First-principles data

When NiAs-type SnCu [P63/mmc, hexagonal] is calculated with PBE, the lowest zone-center optical phonon frequency (negative if imaginary) is 105.7 1/cm.

We ran r²SCAN on Cd2HgS2Se [P3m1] and found that its lowest zone-center optical phonon frequency (negative if imaginary) is 22.86 1/cm.

We ran PET-MAD-S 1.6 (machine-learned potential) on Ge2SiC [Pmm2, orthorhombic] (uniaxial [010] strain of -2%) (remark: doubtful: it relaxed to a cell whose proportions differ from the given one's by over 8%) and found that its lowest zone-center optical phonon frequency (negative if imaginary) is 146.0 1/cm.

We ran PBEsol on ZnHgMgO3 [P3m1, trigonal] and found that its lowest zone-center optical phonon frequency (negative if imaginary) is 26.38 1/cm.

When WC-type NbN [P-6m2] is calculated with vdW-DF-cx, the lowest zone-center optical phonon frequency (negative if imaginary) is 525.2 1/cm.

We ran GFN1-xTB (tight binding) on hexagonal diamond Si (uniaxial [0001] strain of +1.6%) and found that its lowest zone-center optical phonon frequency (negative if imaginary) is 94.36 1/cm.

We ran PBE on ordered Mg0.5Zn0.5O [R3m, rhombohedral] (under biaxial strain of +1% in the (0001) plane) and found that its lowest zone-center optical phonon frequency (negative if imaginary) is 120.5 1/cm and its ε_∞ (isotropic average) is 3.864.

We ran PET-OMat-S (machine-learned potential) on Zn4SnSiO8 [I-4] (-1% biaxial strain in the (110) plane) and found that its lowest zone-center optical phonon frequency (negative if imaginary) is 83.81 1/cm.